DFT results

Calculations on Y2Pd9Sn (P4/mmm) with DFT (r2SCAN) yield a cell volume per atom of 17 Å³/atom.
With DFT (r2SCAN), we obtain for Y3AgAl3Si2 (P-62m) an Y-site V$_{zz}$ of 2.24 ×10²¹ V/m², an yttrium electric field gradient (EFG) asymmetry parameter of 0.46, an Ag-site V$_{zz}$ of -3.74 ×10²¹ V/m², a silver electric field gradient (EFG) asymmetry parameter of 0.00, an Al-site V$_{zz}$ of -0.75 ×10²¹ V/m² and an aluminum electric field gradient (EFG) asymmetry parameter of 0.76.
Calculations on La$_3$YAs$_4$ (lanthanum yttrium arsenide) (No. 65) with r²SCAN+rVV10 yield an occupation n_5d per La atom of 1.9, an occupation n_4f per La atom of 0.2, a centre of gravity of the occupied La 4f states with respect to the Fermi energy of -1.25 eV, an occupation n_4d per Y atom of 1.8, an occupation n_4s per As atom of 1.6 and a centre of gravity of the occupied As 4s states with respect to the Fermi energy of -9.70 eV.
With DFT (r2SCAN), we obtain for intermetallic Mg$_2$NbRh$_2$ (No. 65) a Drude plasma frequency of 4.69 eV, a root-mean-square Fermi velocity of 5.01 ×10⁵ m/s, a bulk resistivity × electron mean free path of 12.6 ×10⁻¹⁶ Ω m², a min. plasma freq. of 4.23 eV, a maximum plasma energy ħω_p of 5.29 eV and a resistivity × MFP along the best axis of 11.2 ×10⁻¹⁶ Ω m².
With hybrid DFT (HSE06), we obtain for C14H14B2CuN2O8S4 (P-1) a largest absolute integrated magnetization in any Cu atomic sphere of 0.49 μB.
Calculations on MgTlSb (Pnma) with r²SCAN+rVV10 yield an energy above hull (E$_{hull}$) of 0.0 meV atom⁻¹, an energy of cohesion of 2.63 eV per atom, a crystallographic density D$_x$ of 6.87 g/cm3 and a ΔE$_f$ with SOC of -0.281 eV per atom.
Calculations on intermetallic CaNi$_2$Ga$_2$ (No. 129) with DFT (r2SCAN) yield a formation energy from the elements of -0.4 eV per atom.
Calculations on intermetallic YCu$_3$Al$_2$ (No. 191) with DFT (r2SCAN) yield a spectral reflectance R(λ) at 450 nm of 38 %, a spectral reflectance R(λ) at 550 nm of 40 %, a spectral reflectance R(λ) at 633 nm of 56 % and a spectral reflectance R(λ) at 650 nm of 59 %.
Calculations on NbS (niobium(II) sulfide) (No. 187) with DFT (r2SCAN) yield a lightness in the CIE L*a*b* color space of 69, a CIELAB a* of -5, a colour coordinate b* of -9 and a C*$_{ab}$ of 10.
Calculations on Y2Ni2Zn15 (R-3m) with DFT (r2SCAN) yield a mean Bader basin volume V$_{Bader}$ of Y of 16.2 Å3, a mean Bader basin volume V$_{Bader}$ of Ni of 14.4 Å3 and a mean Bader basin volume V$_{Bader}$ of Zn of 14.9 Å3.
Calculations on intermetallic Sc$_6$RuAl (No. 139) with DFT (r2SCAN) yield a formation energy from the elements of -0.3 eV per atom.
With DFT (r2SCAN), we obtain for Pt$_5$InP (platinum indium phosphide) (No. 123) an In-site V$_{zz}$ of 2.34 ×10²¹ V/m², an indium electric field gradient (EFG) asymmetry parameter of 0.00, an absolute value of the nuclear quadrupole coupling constant of indium of 43.7 MHz, a frequency of the uppermost In NQR line of 7.28 MHz, a P-site V$_{zz}$ of 0.80 ×10²¹ V/m² and a phosphorus electric field gradient (EFG) asymmetry parameter of 0.00.
With DFT (r2SCAN), we obtain for intermetallic LaYCo$_6$ (No. 160) a shortest Co–Co bond length of 2.32 Å, a NN Y–Co separation of 2.94 Å and a NN La–Co separation of 2.98 Å.
With DFT (r2SCAN), we obtain for intermetallic Ho$_5$Tl$_3$ (No. 140) an average Bader charge of Ho of 1.28 e and an average Bader charge of Tl of -2.09 e.
Calculations on TlSrCrCl$_6$ (thallium strontium chromium chloride) (No. 163) with r²SCAN+U+rVV10 yield an n-type DOS effective mass of 5.8 m_0, a conduction band effective density of states N$_c$ at room temperature of 3.5e+20 per cm³, a splitting between the lowest CB and the next like-spin CB of 0.00 eV, a hole effective mass of 0.79 m_0, a density of states effective mass of holes of 0.75 m_0 and an effective DOS N$_v$ (T = 300 K) of 1.6e+19 per cm³.
With DFT (r2SCAN), we obtain for intermetallic VMnCoRu (No. 216) a NN Mn–Co separation of 2.55 Å, a NN V–Co separation of 2.55 Å and a NN V–Ru separation of 2.55 Å.
Calculations on RbCeVO$_5$ (rubidium cerium vanadium oxide) (No. 15) with DFT (r2SCAN) yield a hole mass parallel to the c-axis of 0.70 m_0, a m$_h$* along b of 16 m_0 and an effective hole mass m$_h$ along the reciprocal axis a* of 39 m_0.
With r²SCAN + spin-orbit coupling, we obtain for AgTaO$_3$ (silver tantalate) (No. 167) a valence-band spin splitting Δ$_v$ of 0.00 meV, a valence-band spin-splitting constant of 0.00 eV Å, a conduction-band spin splitting of 0.00 meV and a spin-splitting parameter α of the conduction band of 0.00 eV Å.
With r²SCAN shifted to the HSE06 gap + spin-orbit coupling, we obtain for Ba2MgUO6 (Fm-3m) a long-wavelength limit of the optical refractive index n$_∞$ of 1.98, an ε$_{inf}$ of 3.93, a real part of the complex refractive index at 589 nm of 2.02, an Abbe number of 34, an energy at which direct absorption first reaches 1 per micrometre of 3.87 eV and a computed absorption onset relative to the band gap of 0.23 eV.
Calculations on intermetallic MgTa$_2$Pt$_9$ (No. 123) with DFT (r2SCAN) yield a mean Bader basin volume V$_{Bader}$ of Mg of 5.2 Å3, a mean Bader basin volume V$_{Bader}$ of Ta of 11.6 Å3 and a mean Bader basin volume V$_{Bader}$ of Pt of 17.5 Å3.
With r²SCAN + spin-orbit coupling, we obtain for LiSiBO$_4$ (No. 82) a valence-band spin splitting Δ$_v$ of 0.00 meV and a conduction-band spin splitting of 0.00 meV.
Calculations on V$_2$(HPO$_4$)$_3$(PO$_4$) (No. 1) with hybrid DFT (HSE06) yield a largest absolute integrated magnetization in any V atomic sphere of 0.79 μB.
Calculations on Sr2InSn5 (Immm) with DFT (r2SCAN) yield an unscreened Drude plasma frequency ħω_p of 6.46 eV, a minimum unscreened plasma energy over polarizations of 6.13 eV, a lowest plasmon energy of 12.35 eV, a −Re(ε)/Im(ε) at a wavelength of 633 nm of 1.4, a solar absorptance of an opaque sample of 21 % and a daylight transmittance of a 10 nm film of 25 %.
With DFT (r2SCAN), we obtain for intermetallic Ca$_2$PdAu (No. 225) an interband contribution to ε$_2$ at 0.5 eV of 11, an interband contribution to ε$_2$ at 0.75 eV of 9.1, an interband contribution to ε$_2$ at 1 eV of 12, an interband contribution to ε$_2$ at 1.25 eV of 18, an interband contribution to ε$_2$ at 1.5 eV of 31 and an interband contribution to ε$_2$ at 2 eV of 9.0.
With DFT (r2SCAN), we obtain for Ca$_4$AsP$_2$ (No. 122) a spectral reflectance R(λ) at 450 nm of 32 %, a spectral reflectance R(λ) at 550 nm of 20 %, a spectral reflectance R(λ) at 633 nm of 14 % and a spectral reflectance R(λ) at 650 nm of 13 %.
Calculations on intermetallic PdGa$_2$ (No. 64) with DFT (r2SCAN) yield a real part of the relative permittivity at 633 nm of -11 and an imaginary part of the dielectric function at 633 nm of 13.
Calculations on Na$_3$Li$_3$CrBr$_8$ (sodium lithium chromium bromide) (No. 12) with r²SCAN+U+rVV10 yield a Cr atomic magnetic moment μ(Cr) of 3.61 μB.
Calculations on TiFePt2 (P4/mmm) with DFT (r2SCAN) yield a NN Fe–Pt separation of 2.72 Å and a NN Ti–Pt separation of 2.72 Å.
With DFT (r2SCAN), we obtain for YbPtGe2 (Immm) an occupation n_4s per Ge atom of 1.3, a centre of gravity of the occupied Ge 4s states with respect to the Fermi energy of -8.94 eV, an occupation n_4p per Ge atom of 2.7 and a centre of gravity of the occupied Ge 4p states with respect to the Fermi energy of -3.51 eV.
With DFT (r2SCAN), we obtain for Ca$_{12}$Al$_{14}$O$_{33}$ (dodecacalcium hepta-aluminate) (No. 82) a C$_{11}$ of 184 GPa, a C$_{12}$ of 63.7 GPa, a C$_{13}$ of 67.6 GPa, a C$_{33}$ of 183 GPa, a C$_{44}$ of 50.3 GPa and a C$_{66}$ of 51.4 GPa.
With r²SCAN+rVV10, we obtain for Rb$_3$Ce$_2$HoS$_6$ (rubidium cerium holmium sulfide) (No. 12) an energy separation to the next valence band of the same spin of 0.00 eV and an energy distance to the opposite-spin VBM of 2.03 eV.
Calculations on intermetallic Ca$_2$ZnAl$_7$ (No. 115) with DFT (r2SCAN) (remark: metallic, and in good metals electrons carry most of the heat) yield a Pugh ratio (K/G) of 1.83, a longitudinal sound velocity of 6.30 km/s, a S-wave velocity V$_S$ of 3.54 km/s, an average acoustic velocity of 3.94 km/s, a Debye temperature (Θ$_D$) of 428 K and a κ$_L$,min of 0.99 W/m·K.